Simulation summary

compound & space group & system & method & remark & result \\
\hline
RuHfPb$_{2}$O$_{6}$ & Fm$\bar{3}$m & +2.25% uniaxial deformation along [110] & r2SCAN meta-GGA & - & calculated bandgap 0.00 eV \\
Al$_{2}$IrRh & P4/mmm & - & DFT (PBE) & - & bulk modulus 213 GPa \\
Sc$_{5}$InN$_{6}$ & Cm & - & PET-MAD-S 1.6 (machine-learned potential) & without LO-TO splitting & maximum zone-center phonon frequency (no LO-TO splitting) 640 cm⁻¹ \\
ordered W$_{0.5}$Mo$_{0.5}$S$_{2}$ & - & two-dimensional (2D) nanosheet, in-plane strain: -1.5%, biaxial & GFN1-xTB (tight binding) & - & energy relative to the unstrained structure 5.353 meV atom⁻¹; mean in-plane stress (σ$_{xx}$ + σ$_{yy}$)/2 (negative in compression) -1.953 N/m \\
InBNAs & P-6m2 & - & PET-MAD-S 1.6+D3(BJ) (machine-learned potential) & - & bulk modulus 68 GPa \\
CoVSi & Pnma & (001) biaxial strain, ε = +1.5% & DFT (PBEsol) & doubtful: the average over energy may be far from the value at the Fermi level itself, and can even change the other way & density of states N(E) averaged over approximately E$_{F}$ ± 0.4 eV 0.766 states/eV per atom \\
Al$_{2}$Sc$_{4}$YN$_{7}$ & I4mm & - & SevenNet-l3i5 (machine-learned potential) & - & volume 11.4 Å³ per atom \\
Pb$_{2}$Ta$_{2}$Ca & P4/nmm & - & MACE-MPA-0 (machine-learned potential) & without LO-TO splitting & maximum zone-center phonon frequency (no LO-TO splitting) 169 cm⁻¹ \\